Computed values

Within GW (G0W0 from PBEsol), zincblende InP (+0.75% (111) biaxial strain) is found to have a calculated smallest direct gap of 1.042 eV. When unstrained InP (sphalerite, F-43m) is measured, the band gap is 1.35 eV (at Γ).
BaSb2O6 (space group P-31m) was studied in LDA, where its calculated smallest direct gap equals 3.112 eV.
Within PBEsol, rhombohedral GeTe (ε_biax = +1.6% in the (0001) plane, all other strains zero) is found to have a calculated smallest direct gap of 0.579 eV.
BeZnS2 (space group P3m1) (under uniaxial strain of +2% in the [0001] direction, other dimensions fixed) was studied in PBE0@PBE, where its calculated smallest direct gap equals 4.992 eV.